Calculated properties

compound; space group; theory; film's extinction coefficient k at 248 nm; film's refractive index n at 248 nm
AgO3V; R3c; r2SCAN+U with the gap of HSE06, with independent particles; 0.67; 2.48
Bi4O8TeW; Pnc2; r2SCAN with the gap of HSE06, with independent particles; 1.81; 2.77